Simulation summary

Calculations on a (010) slab of RuIn3Al8Sb12 (#1) with r2SCAN+rVV10 (remark: perhaps lowered by a distortion) yield a specific surface energy of 0.74 J m⁻².